Calculated properties

Within r2SCAN, Fe20Ge3B6 (Fm-3m, #225) is found to have a density of 7.53 g cm⁻³, a ΔE vs. competing phases of 80 meV atom⁻¹, a cohesive energy of the solid of 5.00 eV per atom and a DOS at the Fermi level of 0.55 per eV per atom.
The (110) surface of Ta2Co2GeSi (I-42d) (no spin) was studied in r2SCAN, where its specific surface energy equals 2.93 J/m2.
Within r2SCAN, BaNi20N4 (P4/mmm, #123) is found to have a bulk modulus of 109 GPa.
Ba2IrTaO6 (Fm-3m) was studied in PBEsol, where its computed bandgap energy equals 1.53 eV.
Within r2SCAN, Sc3AsSe (P4/nmm, #129) is found to have a shear modulus of 55 GPa and a modulus of elasticity in tension of 135 GPa.
SrLa3Cr2Ru2O12 (P1, #1) was studied in r2SCAN, where its bulk modulus equals 185 GPa.
TiTa2O7 (P-1, #2) was studied in HSE06, where its mean atomic volume equals 13.3 Å³/atom.
MgBe2Al2N4 (P-3m1, #164) was studied in HSE06 with spin-orbit coupling where it matters, over all directions, where its me* equals 0.55 m₀.